Computed values

Calculations on C9H9Cl3 [No. 2] with r2SCAN+rVV10 yield an energy separation between the two highest valence bands of 0.01 eV. With DFT-r2SCAN, we obtain for In7Ir3 [No. 229] a total DOS at the Fermi energy calculated with SOC of 0.45 per eV per atom.